Computed values

4H-SiC, H–B defect pair (H(i)–B(C)), 4H polytype, charge -1, spin 1/2, on the quasi-cubic site of C, about Cs symmetry, nucleus: Si with 1 H at 1.68 Å, 3 C at 1.87 to 1.90 Å and 1 B at 1.98 Å, 1.68 Å from the atom with the most spin by hybrid DFT (HSE06) (remark: this charge is never the stable one; the isotropic part lacks core polarization) → smallest-magnitude principal value of the ²⁹Si hyperfine tensor -40.0 MHz, intermediate-magnitude principal value of the ²⁹Si hyperfine tensor -41.7 MHz, ²⁹Si HF tensor principal value Aii (largest in magnitude) -55.6 MHz
gas-phase dissociation Ti(vinyl)Cl3 → Ti(vinyl)Cl2 + Cl by PBE0-D3(BJ)//ωB97X-D3(BJ) (remark: not checked against measurements) → bond cleavage energy at 0 K 3.96 eV